Calculated properties

Formula	Method	Remark	Activation energy relative to the separately adsorbed reactants [eV]
the reaction MoOCl4* + Zn* → MoOCl3* + ZnCl* on Mo(110)	rev-vdW-DF2	this method missed its lab check; only an estimate, as no saddle converged	0.11
the reaction cyclo[C(CHCH2)CHCHCHCH]* + O* → cyclo[C(CHCH)CHCHCHCH]* + OH* on Ru(0001)	r²SCAN+rVV10//rev-vdW-DF2	the same calculation in rev-vdW-DF2 missed its lab check	1.76